First-principles data

compound	space group	system	method	c-axis lattice parameter [angstrom]	density [g/cc]	average nearest-neighbor distance [angstrom]	shortest Cs–X distance (X in the first shell) [angstrom]	maximum first-shell Cs–neighbour separation r<sub>max</sub> [angstrom]	mean lateral strain ε<sub>lat</sub> [%]
Cs2ThBr5I	#107	uniaxially strained by +0.8% along [100]	HSE06	11.73	4.273	3.139	4.097	4.171	-0.176